First-principles data

Crystal	System	Theory	Remark	Result
amorphous In-Ga-Zn-O (In:Ga:Zn = 1:3:2)	O atom (neighbours Zn at 1.87 Å (which has 4 O), Zn at 1.97 Å (4 O), In at 2.03 Å (5 O); 3.18 Å from the defect) at an O vacancy (charge +2; the missing O was bonded to 2 In and 2 Zn; nearest metals In at 2.0 Å, In at 2.2 Å, Zn at 2.7 Å, Zn at 3.2 Å and Zn at 3.7 Å), smeared by 1 eV, energy axis anchored to the peak position measured for ZnO	r2SCAN with half a core hole	such values missed their lab check; a learned potential made the glass	E_onset (O K-edge, σ = 0.25 Mb) 531.11 eV; O K-edge XAS centroid (528–548 eV) 538.67 eV; oxygen K-edge absorption peak energy (1st of 3 peaks) 533.9 eV; energy of the 2nd of 3 peaks in the O K-edge XANES 538.0 eV; O K-edge absorption peak energy (3rd of 3 peaks) 543.6 eV
amorphous In-Ga-Zn oxide (In:Ga:Zn = 1:4:1)	O atom (neighbours Ga at 1.80 Å (which has 4 O), Ga at 2.03 Å (3 O), In at 2.11 Å (5 O); 3.17 Å from the defect) at an O vacancy (charge 0; the missing O was bonded to 1 In and 3 Ga; nearest metals Ga at 1.5 Å, Ga at 2.0 Å, Ga at 2.4 Å, In at 2.5 Å and Ga at 3.2 Å), 1 eV broadening, energy scale calibrated to ZnO's measured peak	r2SCAN with half a core hole	such values missed their lab check; a learned potential made the glass	E_onset (O K-edge, σ = 0.25 Mb) 531.80 eV; O K-edge XAS centroid (528–548 eV) 538.71 eV; oxygen K-edge absorption peak energy (1st of 3 peaks) 533.7 eV; energy of the 2nd of 3 peaks in the O K-edge XANES 536.9 eV; O K-edge absorption peak energy (3rd of 3 peaks) 544.5 eV
amorphous In-Ga-Zn-O (In:Ga:Zn = 2:1:3)	O atom (neighbours Ga at 1.87 Å (which has 4 O), Ga at 1.92 Å (4 O), Zn at 2.00 Å (4 O); 1.8 Å from the defect) at an O vacancy (charge +2; the missing O was bonded to 1 In, 1 Ga and 2 Zn; nearest metals Zn at 2.2 Å, Ga at 2.3 Å, Zn at 2.4 Å, In at 2.6 Å and Zn at 3.4 Å), smeared by 1 eV, energy axis anchored to the peak position measured for ZnO	LAK with a full core hole on r2SCAN geometries	such values missed their lab check; a learned potential made the glass	E_onset (O K-edge, σ = 0.25 Mb) 532.19 eV; O K-edge XAS centroid (528–548 eV) 538.47 eV; oxygen K-edge absorption peak energy (1st of 2 peaks) 534.0 eV; energy of the 2nd of 2 peaks in the O K-edge XANES 538.2 eV
amorphous In-Ga-Zn oxide (In:Ga:Zn = 4:1:1)	O atom (of those within 4 Å) whose 1s level changes most at an O vacancy (charge 0)	r2SCAN with a full core hole	such values missed their lab check; a learned potential made the glass; some sites may ionize in a larger cell; some sites aren't minima in HSE06; some sites include a lasting rearrangement of the glass	arithmetic mean of the oxygen K-edge onsets of 25 sites (defined at 0.25 Mb, 1 eV spectral broadening, energy axis calibrated with the measured ZnO peak) 531.50 eV; lowest O K-edge XAS onset energy among 25 sites (at a cross section of 0.25 Mb, broadened by 1 eV, aligned to the experimental ZnO peak) 530.68 eV; maximum O K-edge absorption onset over 25 sites (cross-section threshold 0.25 Mb, 1 eV broadening, calibrated to the measured ZnO peak) 532.39 eV; spread (1 s.d.) of the X-ray absorption onset at the oxygen K edge among 25 sites 0.54 eV; O K-edge XANES onset at 0.25 Mb (mean of the 4 sites with 2 In and 1 Ga nearest neighbours, broadened by 1 eV, energy scale aligned to the measured ZnO peak) 531.87 eV; O K-edge XANES onset at 0.25 Mb (mean of the 3 sites with 2 In and 1 Zn nearest neighbours, broadened by 1 eV, energy scale aligned to the measured ZnO peak) 531.01 eV
amorphous In-Ga-Zn-O (In:Ga:Zn = 2:3:1)	O atom (of a hydroxyl; neighbours Ga at 2.01 Å (which has 5 O), In at 2.18 Å (6 O), In at 2.38 Å (6 O); H at 0.972 Å; 0.97 Å from the defect) at interstitial H (charge +1; as a hydroxyl; nearest metals Ga at 2.5 Å, In at 2.6 Å, In at 2.8 Å, In at 2.8 Å and In at 3.1 Å), smeared by 1 eV, energy axis anchored to the peak position measured for ZnO	LAK with a full core hole on r2SCAN geometries	such values missed their lab check; a learned potential made the glass	E_onset (O K-edge, σ = 0.25 Mb) 533.90 eV; O K-edge XAS centroid (528–548 eV) 539.47 eV; oxygen K-edge absorption peak energy (1st of 2 peaks) 536.1 eV; energy of the 2nd of 2 peaks in the O K-edge XANES 541.1 eV
amorphous In-Ga-O with In:Ga = 1:5	O atom (neighbours Ga at 1.84 Å (which has 4 O), Ga at 1.85 Å (5 O), In at 2.24 Å (5 O)), pristine structure from quench run 3, 1 eV line broadening, absolute energy scale set by the measured peak of ZnO	r2SCAN with a full core hole	such values missed their lab check; a learned potential made the glass	E_onset (O K-edge, σ = 0.25 Mb) 532.15 eV; O K-edge XAS centroid (528–548 eV) 538.60 eV; oxygen K-edge absorption peak energy (1st of 5 peaks) 533.9 eV; energy of the 2nd of 5 peaks in the O K-edge XANES 536.0 eV; O K-edge absorption peak energy (3rd of 5 peaks) 538.2 eV; 4th peak energy in O K-XANES (of 5 peaks) 540.2 eV
a-InGaZnO4 cooled at a rate of 270 × 10¹² K/s	O atom (neighbours Zn at 1.93 Å (which has 4 O), Zn at 1.94 Å (3 O), Zn at 1.98 Å (4 O), In at 2.34 Å (6 O)), pristine structure from quench run 6, 1 eV line broadening, absolute energy scale set by the measured peak of ZnO	LAK with a full core hole on r2SCAN geometries	such values missed their lab check; a learned potential made the glass	E_onset (O K-edge, σ = 0.25 Mb) 531.84 eV; O K-edge XAS centroid (528–548 eV) 538.58 eV; oxygen K-edge absorption peak energy (1st of 5 peaks) 534.7 eV; energy of the 2nd of 5 peaks in the O K-edge XANES 536.8 eV; O K-edge absorption peak energy (3rd of 5 peaks) 541.0 eV; 4th peak energy in O K-XANES (of 5 peaks) 542.8 eV
amorphous Ga-Zn oxide (Ga:Zn = 1:5)	O atom (neighbours Zn at 1.88 Å (which has 3 O), Zn at 1.96 Å (4 O), Zn at 2.00 Å (4 O), Zn at 2.08 Å (4 O)), defect-free, quenched sample 4, 1 eV broadening, energy scale calibrated to ZnO's measured peak	r2SCAN with half a core hole	such values missed their lab check; a learned potential made the glass	E_onset (O K-edge, σ = 0.25 Mb) 531.84 eV; O K-edge XAS centroid (528–548 eV) 538.96 eV; oxygen K-edge absorption peak energy (1st of 3 peaks) 534.6 eV; energy of the 2nd of 3 peaks in the O K-edge XANES 537.5 eV; O K-edge absorption peak energy (3rd of 3 peaks) 541.2 eV
amorphous In-Ga-Zn-O (In:Ga:Zn = 5:1:3)	mean spectrum of 8 random O atoms, pristine structure from quench run 5, 1 eV line broadening, absolute energy scale set by the measured peak of ZnO	r2SCAN with half a core hole	such values missed their lab check; a learned potential made the glass	E_onset (O K-edge, σ = 0.25 Mb) 531.66 eV; O K-edge XAS centroid (528–548 eV) 538.69 eV; X-ray energy at which the O K-edge absorption has its only peak 537.0 eV
amorphous In-Zn-O with In:Zn = 1:5	O atom (neighbours Zn at 1.93 Å (which has 4 O), Zn at 1.97 Å (4 O), Zn at 1.98 Å (4 O), Zn at 2.04 Å (4 O)), pristine structure from quench run 3, 1 eV line broadening, absolute energy scale set by the measured peak of ZnO	r2SCAN with a full core hole	such values missed their lab check; a learned potential made the glass	E_onset (O K-edge, σ = 0.25 Mb) 532.13 eV; O K-edge XAS centroid (528–548 eV) 538.53 eV; oxygen K-edge absorption peak energy (1st of 3 peaks) 534.3 eV; energy of the 2nd of 3 peaks in the O K-edge XANES 536.0 eV; O K-edge absorption peak energy (3rd of 3 peaks) 537.5 eV
amorphous In-Ga-O with In:Ga = 1:2	O atom (neighbours Ga at 1.85 Å (which has 4 O), Ga at 1.93 Å (5 O), Ga at 1.93 Å (5 O); 3.09 Å from the defect) at an O vacancy (charge 0; the missing O was bonded to 3 Ga; nearest metals Ga at 1.6 Å, Ga at 1.7 Å, Ga at 2.3 Å, Ga at 2.9 Å and Ga at 3.1 Å), smeared by 1 eV, energy axis anchored to the peak position measured for ZnO	r2SCAN with a full core hole	such values missed their lab check; a learned potential made the glass	E_onset (O K-edge, σ = 0.25 Mb) 532.31 eV; O K-edge XAS centroid (528–548 eV) 539.08 eV; oxygen K-edge absorption peak energy (1st of 3 peaks) 534.7 eV; energy of the 2nd of 3 peaks in the O K-edge XANES 541.6 eV; O K-edge absorption peak energy (3rd of 3 peaks) 545.7 eV